Computed values

| compound | space group | theory | result |
|---|---|---|---|
| monoclinic RbKCuP | P21/m | PET-OMat-S (machine-learned potential) | bulk modulus 20 GPa |
| Sr2CoZnO2S2 | P3m1 | r2SCAN | largest spin moment on one atom 2.488 μB; median energy of the optical transitions 6.854 eV |